DFT (PBEsol) predicts that the point defect Ta_Hf in D023 HfAl3 [I4/mmm, #139] (10% Ta-doped) has a mean density of states in a window of roughly ±0.4 eV centred on E_F of 0.290 states/eV per atom.